Computed values

With r²SCAN, we obtain for Au2CuSn4 (space group #12) ((010) plane strained biaxially by +1.5%) a mean atomic volume of 23 A^3/atom. With HSE06+D3, we obtain for C18H16Cl2N4Pd (space group #2) (remark: doubtful) a CBM effective mass of 8.34 m₀.